{"compound": "Ba2SrS3", "space_group": "Immm", "method": "SOGGA11", "remark": "without LO-TO splitting", "top optical phonon [cm-1]": 183}
{"compound": "TiMnRhSn", "space_group": "F-43m", "method": "vdW-DF3-opt1", "remark": "without LO-TO splitting", "top optical phonon [cm-1]": 241}
{"compound": "Sc2AgP2O", "space_group": "C2/m", "method": "MACE-MPA-0 (machine-learned potential)", "remark": "without LO-TO splitting", "top optical phonon [cm-1]": 455}
{"compound": "Pb3CdSn2Te6", "space_group": "Amm2", "method": "DFT-PBEsol", "remark": "without LO-TO splitting", "top optical phonon [cm-1]": 111}